First-principles data

CF3C(O)2CC(CF3)O* dissociation to CF3C(O)CC(CF3)O* + O* at the (100) surface of iridium / harmonic transition-state theory on RPBE//rev-vdW-DF2 / 200 °C forward rate constant, log10(k/s⁻¹): 11.5 / 300 °C forward rate constant, log10(k/s⁻¹): 11.9 / 400 °C forward rate constant, log10(k/s⁻¹): 12.2 / log10 of the reverse rate coefficient in s⁻¹ per surface site at 300 °C, for unit coverages of the reacting species: 5.4
the reaction Ru(Me-amd)2(CO)2* → Ru(Me-amd)(CO)2* + Me-amd* on Ru(10-15) precovered with 5.9 NH per nm², 1.69 nm² cell, Me-amd: N,N'-dimethylacetamidinate / harmonic transition-state theory on RPBE//rev-vdW-DF2 (remark: the layer rearranges into a higher form than its reference, and a lower one may exist; the search may have missed a lower arrangement of the layer; may be too fast, as any rise to the separated fragments isn't counted; the reactant is unbound in this method, so this means little) / 200 °C forward rate constant, log10(k/s⁻¹): 11.4 / 300 °C forward rate constant, log10(k/s⁻¹): 11.7 / 400 °C forward rate constant, log10(k/s⁻¹): 11.8
reaction Mo(C6H6)2* → Mo(cyclo[CCHCHCHCHCH])(C6H6)* + H* on Mo(321) precovered with 10.8 H per nm², surface cell area 1.67 nm² / harmonic transition-state theory on optB88-vdW//rev-vdW-DF2 (remark: the same calculation in rev-vdW-DF2 missed its lab check on clean surfaces' barriers; an adsorbate's ring lies on the surface, and has nearly left its metal; may be too fast, as any rise to the separated fragments isn't counted) / 200 °C forward rate constant, log10(k/s⁻¹): 6.4 / 300 °C forward rate constant, log10(k/s⁻¹): 7.5 / 400 °C forward rate constant, log10(k/s⁻¹): 8.3
OH_ads → H_ads + O_ads on the (100) surface of rhodium / harmonic transition-state theory on optB88-vdW//rev-vdW-DF2 (remark: the same calculation in rev-vdW-DF2 missed its lab check on barriers) / 200 °C forward rate constant, log10(k/s⁻¹): 5.0 / 300 °C forward rate constant, log10(k/s⁻¹): 6.4 / 400 °C forward rate constant, log10(k/s⁻¹): 7.4 / log10 of the reverse rate coefficient in s⁻¹ per surface site at 300 °C, for unit coverages of the reacting species: 5.5